Computed values

[r²SCAN] IrCu3 (space group Pnma): E_form = 0.03 eV atom⁻¹